DFT results

[r2SCAN+rVV10] BaCa2Sb2 (space group P-3m1): bulk modulus B = 33 GPa
[r2SCAN+rVV10] 12R-PbI2: bulk modulus B = 14 GPa [observed: PbI2 (P-3m1): bulk modulus = 15.3 GPa]
[r2SCAN] wilkmanite (Ni3Se4): bulk modulus B = 82 GPa
[r2SCAN] La3PdZn3 (space group Imm2): bulk modulus B = 46 GPa
[r2SCAN] FeCo4Al (space group C2/m): bulk modulus B = 180 GPa
[r2SCAN] DyNiP (space group P63/mmc): bulk modulus B = 135 GPa
[r2SCAN] Pd2AuO4 (space group I41/a): bulk modulus B = 150 GPa
[r2SCAN] BaGe(BO3)2 (space group R-3): bulk modulus B = 123 GPa